First-principles data

| Compound | Case | Method | Remark | log10 of the site-normalised net rate (s⁻¹) at 150 °C, parallel reactions not considered | log10 of the site-normalised net rate (s⁻¹) at 250 °C, parallel reactions not considered | log10 of the site-normalised net rate (s⁻¹) at 350 °C, parallel reactions not considered |
|---|---|---|---|---|---|---|
| bare Ru(0001) | reaction [C4H9S]* + AlEt3 → Et* + [C4H9S]AlEt2 (AlEt3 = triethylaluminium) at a full inhibitor layer of butanethiol (bound by BuSH → C4H9S* + ½ H2; 5.7 per nm²), 1.57 nm² cell, gas at 10 Pa | transition-state theory on rev-vdW-DF2//r2SCAN+rVV10 | not checked against measurements; from a constrained structure, not a true saddle; the final products' energy is unknown; with estimated vibrations | -39.5 | -32.5 | -27.7 |